{"compound": "4H-SiC channel with an amorphous BInO₃ dielectric", "method": "dielectric-dependent PBE0", "remark": "a learned potential made the glass", "calculated insulator gap [eV]": 4.887}